Ni3PdAu4Bi8 in P-3m1 by PET-OMat-S (machine-learned potential) => bulk modulus 76 GPa
Ba5Bi2OS in P4/mmm, no. 123 by HSE06 => bulk modulus 36 GPa